First-principles data

Pt3Sc2Mg2 (space group R-3m), neutral Pt antisite on the Sc site, 49-atom cell, μ_i = μ_i(pure element); PET-OMat-S (machine-learned potential); E_f: 1.60 eV
Ga5RuY (space group P4/mmm), neutral He interstitial, 28-atom cell, μ_i = μ_i(pure element); GGA-PBEsol; E_f: 1.05 eV
ZrNiCuZn (space group F-43m), neutral Ni vacancy, 32-atom cell, from the pure elements; MACE-MPA-0 (machine-learned potential); E_f: 1.00 eV
Al3Au4 (space group I4/mmm), neutral H interstitial, 35-atom cell, μ_i = μ_i(pure element); r2SCAN+SOC (remark: doubtful: it includes the strain energy of another functional's geometry); E_f: 1.02 eV
Al2GaNiRh2Ti3 (space group Amm2), neutral N interstitial, 27-atom cell, μ_i = μ_i(pure element); PET-OMat-S (machine-learned potential); E_f: -0.40 eV
MgTa2N4 (space group Cmcm), neutral H interstitial, 42-atom cell, from the pure elements; AM05 (remark: doubtful: it includes the strain energy of another functional's geometry); E_f: -0.15 eV
Ir2PtNiAl4 (space group P4mm), neutral Ni-on-Ir antisite (8-fold site), 32-atom cell, from the pure elements; PET-OMat-S (machine-learned potential); E_f: 0.65 eV
RhZr6As2 (space group P31m), neutral N interstitial, 27-atom cell, μ_i = μ_i(pure element); mBEEF (remark: doubtful: it includes the strain energy of another functional's geometry); E_f: -1.52 eV
PtMn2Ti (space group P4/mmm), neutral vacancy on the Pt sublattice, 32-atom cell, μ_i = μ_i(pure element); r2SCAN+rVV10 (remark: doubtful: it includes the strain energy of another functional's geometry); E_f: 4.04 eV
As3Se2 (space group R-3m), neutral vacancy on the As sublattice (3-fold site), supercell of 35 atoms, under arsenic-rich conditions; MS0 (remark: doubtful: it includes the strain energy of another functional's geometry); E_f: 0.31 eV
Ta2V3Sn (space group P63/mmc), neutral Ta-on-Sn antisite, 36-atom cell, from the pure elements; BEEF-vdW (remark: doubtful: it includes the strain energy of another functional's geometry); E_f: -0.62 eV
SnPb2MgTe4 (space group P2/m), neutral vacancy on the Pb sublattice (site 2 of 2), 32-atom cell, μ_i = μ_i(pure element); TM (remark: doubtful: it includes the strain energy of another functional's geometry); E_f: 1.21 eV